transition-state theory on optB88-vdW//r2SCAN+rVV10 (no better than guessing on published processes) gives the initial uptake of dichlorobis(cyclopentadienyl)hafnium after the inhibitor (dimethylamino)trimethylsilane (100 Pa; a layer with a one-molecule gap in each cell wherever it stays) on bare Cu(111) versus amorphous HfO2 with 6.7 OH per nm² (precursor at 10 Pa) (remark: r2SCAN+rVV10 missed its lab check on sticking probabilities; first steps on ideal surfaces, not a film's selectivity; one patch of a glass that a learned potential made; the limits are for a further step that takes 1 s or no time; this approach missed its lab check on selectivity; uptake on Cu(111) may be too high; uptake on HfO2 is rough) a lower limit of log10 of the uptake rate on Cu(111) over that on HfO2 (150 °C) of -9.2, a lower limit of log10 of the uptake rate on Cu(111) over that on HfO2 (250 °C) of -3.4, a upper limit of log10 of the uptake rate on Cu(111) over that on HfO2 (150 °C) of 6.0 and a upper limit of log10 of the uptake rate on Cu(111) over that on HfO2 (250 °C) of 4.7.